[r2SCAN meta-GGA] SrCaAg2P2 (No. 164): hole eff. mass (directional harmonic avg.) = 0.106 mₑ
[DFT (PBEsol)] SrMgTi2SnO8 (No. 8): hole eff. mass (directional harmonic avg.) = 2.234 mₑ, Voigt–Reuss–Hill shear modulus = 30.37 GPa, VRH Young's modulus = 84.25 GPa, Poisson's ratio (Hill) = 0.387, longitudinal wave speed cL in a polycrystal = 5.970 km/s
[DFT (PBEsol)] Ca2CdSeO6 (No. 148) (remark: doubtful): hole eff. mass (directional harmonic avg.) = 2.484 mₑ
[TASK] BiN2F5 (No. 71) (remark: doubtful): hole eff. mass (directional harmonic avg.) = 9.156 mₑ